Calculated properties

Compound & Symmetry & Case & Theory & Result \\
\hline
monoclinic V$_3$Si$_5$Ge & C2, #5 & - & PBEsol+DMFT & maximum long-time d-shell magnetic moment in the paramagnetic phase 0.228 μB; maximum short-time (τ = 0) d-shell moment 1.843 μB; m*/m$_{band}$ 1.225 \\
tetragonal Ni$_4$Rh(110) surface & I4/mmm, #139 & 3.6 Å slab & PBEsol+DMFT & maximum long-time d-shell magnetic moment in the paramagnetic phase 0.577 μB; maximum short-time (τ = 0) d-shell moment 1.274 μB; m*/m$_{band}$ 3.042 \\
TaNb3Co8Al4 & Pm-3m & - & PBEsol+DMFT & maximum long-time d-shell magnetic moment in the paramagnetic phase 0.536 μB; maximum short-time (τ = 0) d-shell moment 1.705 μB; m*/m$_{band}$ 1.985 \\
tetragonal NiCoLaP$_2$(100) surface & I-4m2, #119 & 7.6 Å slab & PBEsol+DMFT & maximum long-time d-shell magnetic moment in the paramagnetic phase 0.304 μB; maximum short-time (τ = 0) d-shell moment 1.420 μB; m*/m$_{band}$ 1.282 \\
orthorhombic W$_{15}$FeB$_8$ & Imm2, #44 & - & PBEsol+DMFT & maximum long-time d-shell magnetic moment in the paramagnetic phase 0.909 μB; maximum short-time (τ = 0) d-shell moment 1.993 μB \\
tetragonal ZrTiCrN$_3$(110) surface & I4mm, #107 & 6.5 Å slab & PBEsol+DMFT & maximum long-time d-shell magnetic moment in the paramagnetic phase 3.690 μB; maximum short-time (τ = 0) d-shell moment 3.826 μB \\
tetragonal Rh$_2$Fe$_8$MoCr & P-4m2, #115 & - & PBEsol+DMFT & maximum long-time d-shell magnetic moment in the paramagnetic phase 3.393 μB; maximum short-time (τ = 0) d-shell moment 3.721 μB \\
tetragonal Al$_2$Cu$_2$Co(110) surface & I4mm, #107 & 4.2 Å slab & PBEsol+DMFT & maximum long-time d-shell magnetic moment in the paramagnetic phase 0.842 μB; maximum short-time (τ = 0) d-shell moment 1.531 μB; m*/m$_{band}$ 2.389 \\
cinnabar (mercury sulfide) & P3$_2$21, #154 & Nb$_\text{Hg}$, substituted fraction x = 1/12 & PBEsol+DMFT & maximum long-time d-shell magnetic moment in the paramagnetic phase 1.493 μB; maximum short-time (τ = 0) d-shell moment 2.141 μB \\
tetragonal CoNbC$_2$ & P4/mmm, #123 & - & PBEsol+DMFT & maximum long-time d-shell magnetic moment in the paramagnetic phase 0.203 μB; maximum short-time (τ = 0) d-shell moment 1.617 μB; m*/m$_{band}$ 1.269 \\
tetragonal Co$_3$Ir$_4$Ru(110) surface & P4/mmm, #123 & 3.7 Å slab & PBEsol+DMFT & maximum long-time d-shell magnetic moment in the paramagnetic phase 1.194 μB; maximum short-time (τ = 0) d-shell moment 1.783 μB; m*/m$_{band}$ 2.239 \\
MnFePd4Al8 & P2/m & - & PBEsol+DMFT & maximum long-time d-shell magnetic moment in the paramagnetic phase 2.634 μB; maximum short-time (τ = 0) d-shell moment 2.982 μB \\
monoclinic Ti$_2$Hf$_5$C$_7$ & C2/m, #12 & - & PBEsol+DMFT & maximum long-time d-shell magnetic moment in the paramagnetic phase 0.026 μB; maximum short-time (τ = 0) d-shell moment 1.470 μB \\
monoclinic Zr$_2$FeAgF$_{11}$ & C2/m, #12 & Hf$_\text{Zr}$, substituted fraction x = 1/4 & PBEsol+DMFT & maximum long-time d-shell magnetic moment in the paramagnetic phase 3.923 μB; maximum short-time (τ = 0) d-shell moment 3.933 μB \\
CsTiSe2 & C2/c & - & PBEsol+DMFT & maximum long-time d-shell magnetic moment in the paramagnetic phase 0.719 μB; maximum short-time (τ = 0) d-shell moment 1.578 μB \\
orthorhombic Ni$_5$Mn & Cmmm, #65 & - & PBEsol+DMFT & maximum long-time d-shell magnetic moment in the paramagnetic phase 3.485 μB; maximum short-time (τ = 0) d-shell moment 3.656 μB \\
rhombohedral Cd$_5$MgTe$_6$ & R3, #146 & vanadium atom occupying a cadmium lattice site (site 1 of 3), substituted fraction x = 1/10 & PBEsol+DMFT & maximum long-time d-shell magnetic moment in the paramagnetic phase 2.961 μB; maximum short-time (τ = 0) d-shell moment 3.076 μB \\
hexagonal In$_2$MnZr$_6$ & P-62m, #189 & - & PBEsol+DMFT & maximum long-time d-shell magnetic moment in the paramagnetic phase 0.242 μB; maximum short-time (τ = 0) d-shell moment 2.021 μB \\
cubic AlCoIrMg(110) surface & F-43m, #216 & 8.4 Å slab & PBEsol+DMFT & maximum long-time d-shell magnetic moment in the paramagnetic phase 1.077 μB; maximum short-time (τ = 0) d-shell moment 1.559 μB; m*/m$_{band}$ 2.905 \\
tetragonal Fe$_2$B (diiron boride) & I4/mcm, #140 & - & PBEsol+DMFT & maximum long-time d-shell magnetic moment in the paramagnetic phase 0.872 μB; maximum short-time (τ = 0) d-shell moment 1.929 μB \\
TaRu2Fe & Fm-3m & neutral Ru-on-Ta antisite, 32-atom cell & PBEsol+DMFT & maximum long-time d-shell magnetic moment in the paramagnetic phase 2.829 μB; maximum short-time (τ = 0) d-shell moment 2.993 μB \\
antiperovskite tetracobalt nitride & - & - & PBEsol+DMFT & maximum long-time d-shell magnetic moment in the paramagnetic phase 1.688 μB; maximum short-time (τ = 0) d-shell moment 1.901 μB \\
hexagonal FeMnP & P-62m, #189 & P$_\text{Fe}^{×}$, calculated in a cell of 27 atoms & PBEsol+DMFT & maximum long-time d-shell magnetic moment in the paramagnetic phase 2.809 μB; maximum short-time (τ = 0) d-shell moment 3.132 μB \\
trigonal CoWGe & P31m, #157 & - & PBEsol+DMFT & maximum long-time d-shell magnetic moment in the paramagnetic phase 0.320 μB; maximum short-time (τ = 0) d-shell moment 1.434 μB \\
rock-salt lead telluride & Fm-3m, #225 & Mo$_\text{Pb}$, substituted fraction x = 1/16 & PBEsol+DMFT & maximum long-time d-shell magnetic moment in the paramagnetic phase 3.436 μB; maximum short-time (τ = 0) d-shell moment 3.619 μB \\
tetragonal CrGeO$_4$ & I4$_1$md, #109 & - & PBEsol+DMFT & maximum long-time d-shell magnetic moment in the paramagnetic phase 1.996 μB; maximum short-time (τ = 0) d-shell moment 2.359 μB \\
monoclinic RuSr$_2$NaO$_6$ & P2$_1$/c, #14 & Vac$_\text{O}^{×}$ (site 2 of 3), calculated in a cell of 40 atoms & PBEsol+DMFT & maximum long-time d-shell magnetic moment in the paramagnetic phase 1.605 μB; maximum short-time (τ = 0) d-shell moment 2.165 μB \\
A15 PtMo$_3$ & - & - & PBEsol+DMFT & maximum long-time d-shell magnetic moment in the paramagnetic phase 0.122 μB; maximum short-time (τ = 0) d-shell moment 1.779 μB \\
monoclinic InCo$_2$Y$_2$ & C2/c, #15 & - & PBEsol+DMFT & maximum long-time d-shell magnetic moment in the paramagnetic phase 0.296 μB; maximum short-time (τ = 0) d-shell moment 1.475 μB; m*/m$_{band}$ 1.404 \\
W2Ag2CuAl3 & P4mm & V substituting for W (next to 4 Ag, 4 Al and 4 Cu), 1 in 8 & PBEsol+DMFT & maximum long-time d-shell magnetic moment in the paramagnetic phase 2.845 μB; maximum short-time (τ = 0) d-shell moment 3.184 μB \\
MnFe4 & Fmmm & (001) surface, 9.9 Å film & PBEsol+DMFT & maximum long-time d-shell magnetic moment in the paramagnetic phase 2.163 μB; maximum short-time (τ = 0) d-shell moment 2.561 μB \\
TiP2S6 & R3 & - & PBEsol+DMFT & maximum long-time d-shell magnetic moment in the paramagnetic phase 0.000 μB; maximum short-time (τ = 0) d-shell moment 1.437 μB \\